{"compound": "Pt3TeS2Se3", "space_group": "P3m1", "system": "neutral Se vacancy (site 3 of 3), 36-atom cell, from the pure elements", "method": "rVV10", "formation enthalpy [eV]": 1.67}
{"compound": "La3PdAl3Si2", "space_group": "P31m", "system": "neutral Si-on-Al antisite, 27-atom cell", "method": "PBEsol", "average DOS within approximately ±0.4 eV of the Fermi level [states/eV per atom]": 0.465}
{"compound": "AuMg3Zn8", "space_group": "Cm", "system": "neutral gold on the zinc site (Au_Zn) (site 3 of 4), 36-atom cell, μ_i = μ_i(pure element)", "method": "PET-OMAD-S (machine-learned potential)", "formation enthalpy [eV]": -0.83}
{"compound": "calcium thiosilicate", "space_group": "Fddd", "system": "(010) facet, d_slab = 11.9 Å", "method": "HSE06", "E_vac − E_VBM [eV]": 6.63}
{"compound": "H3LiMg", "space_group": "R-3", "method": "HSE06", "lattice constant a [Å]": 4.966, "c [Å]": 13.31, "ρ_calc [g/cm³]": 1.200, "mean nearest-neighbour (NN) spacing [Å]": 1.917, "shortest interatomic distance d_min [Å]": 1.909}
{"compound": "Cm3CdO4", "space_group": "R-3m", "system": "neutral vacancy on the cadmium sublattice (V_Cd), cell size N_atoms = 32", "method": "PBEsol", "remark": "doubtful", "average DOS within approximately ±0.4 eV of the Fermi level [states/eV per atom]": 0.491, "electron spin polarization in an energy window around E_F [%]": -2.64}
{"compound": "CuO6SrTe", "space_group": "P312", "system": "neutral interstitial strontium (Sr_i), 27-atom cell, μ_i = μ_i(pure element)", "method": "r2SCAN", "formation enthalpy [eV]": -6.65}
{"compound": "Ga7InSe5Te3", "space_group": "P3m1", "system": "sulfur replacing selenium (S_Se) (site 3 of 5), 1/15 substitution", "method": "r2SCAN+D3(BJ)", "lattice constant a [Å]": 3.903, "c [Å]": 33.04, "average distance from the dopant site to its 3 nearest neighbors [Å]": 2.394, "ΔV_atom/V_atom [%]": -0.533}
{"compound": "Al3Ga4InN8", "space_group": "Pm", "system": "neutral gallium on the indium site (Ga_In), 64-atom cell, μ_i = μ_i(pure element)", "method": "SCAN+rVV10", "remark": "doubtful: it includes the strain energy of another functional's geometry", "formation enthalpy [eV]": -1.65}
{"compound": "Pb3SeTe2", "space_group": "C2/c", "system": "(010) facet, d_slab = 6.7 Å", "method": "PBEsol", "WF [eV]": 4.34}
{"compound": "TaNiGe", "space_group": "P-62m", "system": "neutral Ni-on-Ge antisite (next to 6 Ni and 3 Ta), 27-atom cell", "method": "HSE06", "average DOS within approximately ±0.4 eV of the Fermi level [states/eV per atom]": 0.368}
{"compound": "YSc3Al2N6", "space_group": "C2/m", "method": "HSE06", "calculated max. energy gap near E_F [eV]": 1.415, "calculated electronic gap between occupied and empty levels [eV]": 1.415}
{"compound": "RhCu4Al5", "space_group": "P4/m", "system": "(110) surface, 9.3 Å film", "method": "HSE06", "average DOS within approximately ±0.2 eV of the Fermi level [states/eV per atom]": 0.258}
{"compound": "ramsdellite titania", "system": "lithium replacing titanium (Li_Ti), 1/8 substitution", "method": "HSE06", "lattice constant a [Å]": 9.746, "b [Å]": 2.968, "c [Å]": 4.913, "average distance from the dopant site to its 6 nearest neighbors [Å]": 2.201, "ΔV_atom/V_atom [%]": 4.218}
{"compound": "strontium hafnate", "space_group": "R-3", "system": "neutral lithium interstitial (Li_i), cell size N_atoms = 30", "method": "PBEsol", "remark": "doubtful: the k-mesh, or the interpolation on it, may be too coarse", "total spin moment m_s of the cell [μB]": 0.125, "max. atomic spin moment m_s [μB]": 0.007}
{"compound": "Ag4Al3InSe8", "space_group": "C2", "method": "PET-OMat-S (machine-learned potential)", "bulk modulus B_0 [GPa]": 49}
{"compound": "Mo2NbO8V", "space_group": "Cmmm", "system": "neutral vacancy on the molybdenum sublattice (v_Mo), 24-atom cell, μ_i = μ_i(pure element)", "method": "r2SCAN", "remark": "not the ground state", "formation enthalpy [eV]": 3.47}
{"compound": "N2SiTi3", "space_group": "P6_3/mmc", "system": "neutral oxygen interstitial (O_i), 48-atom cell, μ_i = μ_i(pure element)", "method": "r2SCAN+rVV10", "formation enthalpy [eV]": -2.46}
{"compound": "NaLi2LaBi2", "space_group": "C2/m", "system": "neutral Li vacancy, 24-atom cell", "method": "HSE06", "calculated max. energy gap near E_F [eV]": 0.451, "calculated electronic gap between occupied and empty levels [eV]": 0.000}
{"compound": "Al3Pd4Y", "space_group": "R-3m", "system": "gallium replacing aluminum (Ga_Al) (7-fold site), 1/12 substitution", "method": "r2SCAN", "average DOS within approximately ±0.4 eV of the Fermi level [states/eV per atom]": 0.386}
{"compound": "C2La3Si2", "space_group": "I4/mmm", "system": "(100) facet, d_slab = 3.8 Å", "method": "HSE06", "remark": "doubtful: it includes the strain energy of another functional's geometry", "surface energy σ [J m-2]": 1.01}
{"compound": "CuAuSn", "space_group": "I4/mmm", "system": "(100) surface, 6.1 Å film", "method": "r2SCAN+SOC", "surface energy σ [J m-2]": 0.88}
{"compound": "Ti3Te5", "space_group": "P-1", "system": "neutral Te vacancy (site 3 of 5), 32-atom cell", "method": "HSE06", "average DOS within approximately ±0.4 eV of the Fermi level [states/eV per atom]": 0.515}
{"compound": "GaMnSi", "space_group": "I4/mmm", "method": "PET-OMat-S (machine-learned potential)", "Hill-averaged shear modulus G_H [GPa]": 70.25, "Hill-averaged Young's modulus [GPa]": 178.3, "elastic stiffness constant C11 [GPa]": 202.8, "elastic stiffness constant C12 [GPa]": 112.5, "elastic stiffness constant C13 [GPa]": 75.04, "elastic stiffness constant C33 [GPa]": 228.0}
{"compound": "AgPdPt2Sc4", "space_group": "R-3m", "method": "WC", "average DOS within approximately ±0.4 eV of the Fermi level [states/eV per atom]": 0.723}
{"compound": "AgIn4Zr5", "space_group": "P4/mmm", "method": "mBEEF", "average DOS within approximately ±0.2 eV of the Fermi level [states/eV per atom]": 0.614}
{"compound": "Ag2CdSnS2Se2", "space_group": "C2", "system": "neutral Ag vacancy, 32-atom cell, from the pure elements", "method": "HSE06", "remark": "doubtful: it includes the strain energy of another functional's geometry", "formation enthalpy [eV]": 1.54}
{"compound": "F4LiMn", "space_group": "P2_1/c", "method": "LDA+U", "total magnetic moment per atom [μ_B/atom]": 0.67}
{"compound": "Ga4Al3As7", "space_group": "C2", "system": "neutral Ga vacancy (site 1 of 2), 28-atom cell", "method": "PBEsol", "avg. 1NN radial relaxation around the defect (+ outward, − inward) [Å]": -0.285, "maximum host-atom displacement [Å]": 0.342}
{"compound": "Ca3GaIr2", "space_group": "R-3c", "method": "HISS", "average DOS within approximately ±0.4 eV of the Fermi level [states/eV per atom]": 0.405}
{"compound": "Fe2O3", "space_group": "R-3c", "system": "P substituting for O, 1 in 24", "method": "PBEsol", "remark": "doubtful: the cells may be in different spin or electronic states, so their differences needn't come from the stated change", "total spin moment m_s of the cell [μB]": 17}
{"compound": "Mg2Zr2Ti", "space_group": "I4/mmm", "method": "r2SCAN", "average DOS within approximately ±0.2 eV of the Fermi level [states/eV per atom]": 0.604}